cubic C2N4Si [Pn-3m], Be substituting for C, substitution level 1/16 by revPBE0 → computed electronic gap between occupied and empty levels 1.904 eV, total magnetization of the cell 2 μ_B, highest spin magnetic moment among all atomic sites 0.664 μ_B
cubic IrNiTi6 [Pm-3] by DFT (PBEsol) → atomic volume 14.8 A^3/atom
tetragonal BeCN2 [I-42d], (110) surface, d_slab = 5.4 Å by HSE06 hybrid DFT → computed bandgap energy 6.17 eV
monoclinic AsCs2Tl [P2_1/m] by TASK → electron band mass 0.67 m0
triclinic BaIr8P4 [P-1], S substituting for P, substitution level 1/8 by r2SCAN meta-GGA → DOS near E_F (about ±0.4 eV) 0.392 states/eV per atom
triclinic SZr3 [P1], neutral native S interstitial, 32 atoms per supercell by DFT (PBEsol) → DOS near E_F (about ±0.4 eV) 0.774 states/eV per atom
CdZn2S3 [Cc], (010) surface, 17.6 Å film by PBEsol+D3(BJ) (remark: doubtful: it includes the strain energy of another functional's geometry) → surface formation energy 0.82 J/m2
rhombohedral H4Hf4I4Se3Te [R3m] by SCAN+rVV10 (remark: doubtful: it includes the strain energy of another functional's geometry) → ΔH_f -1.05 eV/atom